Simulation summary

| compound | space group | case | method | remark | result | experimental value |
|---|---|---|---|---|---|---|
| NbWS2Se2 | Cm | sheet, 2 layers | optB88-vdW | - | cleaving energy 0.49 J m⁻² | - |
| NaLiH2 | P4/mmm | - | PBE+D3(BJ) | - | atomic volume 10.6 Å³ per atom | - |
| BiSbSTe2 | R3m | - | PBE+D3(BJ) | - | lattice parameter along the a axis 4.205 Å; c lattice constant 28.78 Å; calculated density 6.985 g/cm^3; mean nearest-neighbour distance 2.940 Å; average spacing between adjacent layers 9.592 Å | - |
| Mg3Zn3Te5Se | P31m | - | PBEsol | - | atomic volume 29.5 Å³ per atom | - |
| V2W3 | C2/m | - | PET-OMat-S (machine-learned potential) | - | lowest optical-branch frequency at the BZ center (negative for an imaginary mode) 131.5 cm⁻¹ | - |
| Sc2InN3 | Immm | neutral vacant Sc site (Va(Sc)), 30-atom cell | AM05 | doubtful: the moment doesn't fit the electron count, so bands are partly filled on this k-mesh | calculated largest spacing between adjacent energy levels near the Fermi level 1.502 eV; calculated E_gap (HOMO-LUMO) 0.000 eV | - |
| FePt2Ni | Pmm2 | - | PET-OMat-S (machine-learned potential) | - | atomic volume 13.8 Å³ per atom | - |
| rutile NiF2 | P42/mnm | (001) surface, 4.6 Å film | PBEsol | doubtful | mean nearest-neighbour distance 1.832 Å; film thickness measured between the outermost atomic centers 2.849 Å; minimum distance between any two atoms 1.829 Å | - |
| ScGa3C3 | P63/mmc | neutral vacant Ga site (Va(Ga)) (4-fold site), 56-atom cell, from the pure elements | r2SCAN | doubtful | energy of formation 3.41 eV | - |
| WMoS4 | - | sheet | TPSS | - | valence band maximum below the vacuum level 5.85 eV | - |
| B2Te5(100) surface | I4/m | 16.0 Å film | PBEsol | - | valence band maximum below the vacuum level 5.02 eV | - |
| Y2Sc3N5(010) surface | Immm | 9.3 Å film | PBEsol | - | electron affinity χ 3.27 eV | - |
| Al4BiAs2Sb(11-20) surface | R3m | 10.7 Å film | PBE | - | γ_surf 0.47 J m⁻² | - |
| RuPd2Bi3 | R-3c | - | PBEsol | - | atomic volume 21.5 Å³ per atom | - |
| Sn2SSe | Amm2 | sheet, 3 layers | HSE06@PBE | doubtful | valence band maximum below the vacuum level 4.53 eV | - |
| Ti2GeSi3 | C2 | - | SevenNet-l3i5 (machine-learned potential) | - | atomic volume 14.6 Å³ per atom | - |
| B6C3SeS2 | - | sheet | vdW-DF2 | doubtful | electron affinity χ 3.36 eV | - |
| orthorhombic ZnAs(001) surface | - | 3.8 Å film | rev-vdW-DF2 | doubtful: it includes the strain energy of another functional's geometry | γ_surf 0.63 J m⁻² | - |
| Cu2SO4 | Fddd | sheet, 2 layers | vdW-DF2 | - | mh* (harmonic average over directions) 2.526 m0 | - |
| TiBr4 | P2/c | - | PBE+D3(BJ) | - | E_form -1.40 eV atom⁻¹ | TiBr4 (Pa-3): formation enthalpy = -617.98 kJ/mol (298 K) |
| AuCdSn8(010) surface | C222 | 5.9 Å film | PBEsol | doubtful | average DOS within approximately ±0.2 eV of the Fermi level 0.683 states/eV per atom | - |
| SnGeSTe(11-20) surface | R3m | 6.2 Å film | HSE06@PBE | - | electron affinity χ 3.95 eV | - |
| TlBi | F-43m | (110) surface, 7.4 Å film | PBE | - | calculated E_gap 0.00 eV | - |
| Zr2HfGeO8 | I-4 | N substituting for O (3-fold site), 1 in 16 | PBE | doubtful: it includes the strain energy of another functional's geometry | substitution energy E_sub 5.25 eV | - |
| ThCr2Si2-type BaPd2As2(100) surface | I4/mmm | 9.0 Å film | r2SCAN | doubtful: it includes the strain energy of another functional's geometry | γ_surf 0.71 J m⁻² | - |
| Hf3TaC2N2 | R-3m | Zr substituting for Hf (next to 6 N), 1 in 12 | PBEsol | doubtful: it includes the strain energy of another functional's geometry | substitution energy E_sub -0.02 eV | - |
| SnCd2Te3(100) surface | I4/mmm | 6.6 Å film | PET-OMat-S (machine-learned potential) | - | γ_surf 0.35 J m⁻² | - |
| Bi2Te3 | R-3m | sheet, 2 layers | MACE-MPA-0+D3(BJ) (machine-learned potential) | - | cleaving energy 0.48 J m⁻² | - |
| Ba2CdAs2(100) surface | Cmc21 | 4.6 Å film | PBEsol | - | mean nearest-neighbour distance 2.797 Å; film thickness measured between the outermost atomic centers 6.587 Å; minimum distance between any two atoms 2.604 Å | - |
| Al2NP | R3m | - | PBE | - | lowest optical-branch frequency at the BZ center (negative for an imaginary mode) 151.3 cm⁻¹ | - |
| ZnGeCl6 | - | neutral Ge antisite on the Zn site (Ge(Zn)) in a sheet, 32-atom cell | HSE03 | doubtful | calculated largest spacing between adjacent energy levels near the Fermi level 2.402 eV | - |
| Zr2Sn2S3Se5 | P1 | neutral vacant Sn site (Va(Sn)) (next to 1 S and 5 Se), 24-atom cell, from the pure elements | PET-MAD-S 1.6+D3(BJ) (machine-learned potential) | - | energy of formation 3.75 eV | - |